Simulation summary

formula; case; theory; remark; result
H(ads) on bare Ti(0001), atomic adsorption; coverage 0.84 per nm²; r²SCAN+rVV10; "the slab's magnetism is unchecked; the slab's magnetism is probably much exaggerated"; "work function change on adsorption 0.02 eV; magnitude of the adsorbate's Hirshfeld spin moment 0.06 μB"
Al(CH3)3 adsorbed on the Mo(110) surface precovered with 10.7 × 10^14 F atoms/cm²; 1.12 nm² cell; rev-vdW-DF2; "the layer rearranges into a higher form than its reference, and a lower one may exist; the layer has a lower arrangement that the search missed"; "work function change on adsorption -0.30 eV; highest harmonic wavenumber of the adsorbate 3048 cm-1"
atomic F adsorbed on Al-terminated θ-CuAl2(001) precovered with 10.9 F per nm²; 1.46 nm² cell; rev-vdW-DF2; "the surface itself rearranges; the layer has a lower arrangement that the search missed; the search may have missed a lower arrangement of the layer; may include a further rebuilding of the surface"; "work function change on adsorption -0.61 eV; highest harmonic wavenumber of the adsorbate 430 cm-1"
ethanethiol on the clean Al(111) surface; coverage 0.91 per nm², intact; r²SCAN+rVV10; -; work function change on adsorption -0.78 eV